Simulation summary

## adsorbed atomic I on Si-terminated NbSi₂(10-12) precovered with N(CH₃)₂ at 3.9 × 10¹⁴ cm⁻², 1.53 nm² cell
rev-vdW-DF2 results
shortest I–Si bond length between adsorbate and surface: 2.77 Å
shortest I–Nb bond length between adsorbate and surface: 2.95 Å